Ge<sub>2</sub>HfTiO<sub>6</sub> [P4/mmm, #123] (lattice parameters set to Sn<sub>2</sub>HfTiO<sub>6</sub> values) was studied in DFT-r2SCAN, where its mean electron mass equals 0.28 electron masses. Within DFT-PBEsol, KLiNb<sub>2</sub>O<sub>6</sub> [C2, #5] ((001) in-plane biaxial strain of +0.8%) (remark: doubtful) is found to have a mean electron mass of 4.32 electron masses. Within DFT-PBEsol, Cu<sub>2</sub>InAlTe<sub>4</sub> [I-4, #82] is found to have a mean electron mass of 0.06 electron masses. Hf<sub>3</sub>Si<sub>3</sub>N<sub>8</sub> [P-6, #174] was studied in DFT-PBEsol, where its mean electron mass equals 0.43 electron masses. WMoTe<sub>4</sub> [P-6m2, #187] was studied in GLLB-SC, where its mean electron mass equals 0.48 electron masses. Within GLLB-SC, WMoSe<sub>4</sub> [P-6m2, #187] ((0001) in-plane biaxial strain of +2%) is found to have a mean electron mass of 0.68 electron masses. Within DFT-r2SCAN, KLaZr<sub>2</sub>O<sub>6</sub> [I-42m, #121] is found to have a mean electron mass of 3.86 electron masses. beta-tridymite silica ((0001) in-plane biaxial strain of +2.4%) was studied in DFT-PBEsol, where its mean electron mass equals 0.57 electron masses. In the lab, SiO2 (amorphous) shows an electron mass of 0.5 m_e (film, tunnelling effective mass, thermally grown thin oxide, Fowler-Nordheim tunnelling).